Computed values

r2SCAN+rVV10 run on Ca₃PI₃ (space group I4₁32) finished: elastic shear modulus = 19 GPa, Young's modulus E = 47 GPa
r2SCAN+rVV10 run on Fm3̄m Ag (111) deposited on P6₃/mmc Li₃P (101̄0) finished: d_min (film–substrate) = 2.42 Å, interface dipole barrier = 2.28 eV
r2SCAN+rVV10 with HSE06 band edges run on Pbcn MgNb₂O₆ (110)/I4/mmm Ba₂ZrS₄ (001) interface finished: Ev(MgNb₂O₆) - Ev(Ba₂ZrS₄) = -1.85 eV, Ec(MgNb₂O₆) - Ec(Ba₂ZrS₄) = 1.97 eV
r2SCAN+rVV10 run on R3̄c LaAlO₃ (011̄2) deposited on P3̄m1 CaI₂ (0001) finished: d_min (film–substrate) = 3.18 Å
r2SCAN+rVV10 run on P42/mnm TiO2(110) on Pm-3m BaSnO3(110), fit 2 finished: ideal work of separation (W_sep) = 1.05 J/m^2, d_min (film–substrate) = 1.80 Å, interface dipole barrier = 1.40 eV
r2SCAN+rVV10 run on TaN (100)/monolayer HfS₂ contact finished: energy per unit area to separate the interface into unrelaxed slabs = 1.92 J/m^2, interfacial separation d_int = 2.52 Å, WF of the contact = 3.09 eV, vacuum level with the sheet relative to that without it = 1.90 eV
derived from HSE06 and from an estimate of the branch point (r2SCAN) run on ordered ZnSe₀.₇₅S₀.₂₅ (space group P4̄3m) finished: shifted charge neutrality level (CNL) relative to the CBM = -0.977 eV
r2SCAN+rVV10 with HSE06 band edges run on Pm3̄m ScPt (110) on top of P2₁2₁2₁ BaSiO₃ (001), coincidence cell 2 (remark: this method failed a lab check: a barrier's change between two metals on one substrate) finished: n-type barrier height = 1.00 eV, p-type barrier height = 5.46 eV
r2SCAN+rVV10 with HSE06 band edges run on F4̄3m AlP (100)/R3̄m RbNdS₂ (101̄4) interface, coincidence cell 2 (remark: 4f levels left out) finished: Ev(AlP) - Ev(RbNdS₂) = -0.623 eV, Ec(AlP) - Ec(RbNdS₂) = -1.43 eV
r2SCAN+rVV10 run on Pm3̄m TiIr₃ (110) deposited on P4̄3m Cu₃NbSe₄ (110), coincidence cell 2 (remark: this method failed a lab check: work of separation) finished: ideal work of separation (W_sep) = 2.94 J/m^2
r2SCAN+rVV10 run on C2/m SrBi₂O₄ (100) deposited on P6₃/mmc BN (0001) finished: ideal work of separation (W_sep) = 0.309 J/m^2, d_min (film–substrate) = 3.41 Å, interface dipole barrier = 0.136 eV
HSE06 with r2SCAN's spin-orbit shift run on ZrSe2 on WTeSe finished: theoretical band gap Eg of WTeSe = 1.49 eV, theoretical band gap Eg of ZrSe₂ = 1.08 eV